DFT results

| compound | case | functional | remark | surface energy [J/m^2] |
|---|---|---|---|---|
| fluorite-type LuH2(110) slab | 5.3 Å film | GGA-PBE | doubtful: it includes the strain energy of another functional's geometry | 1.24 |
| B1 AgCl(001) slab | 11.1 Å film | GGA-PBEsol | doubtful: it includes the strain energy of another functional's geometry | 0.22 |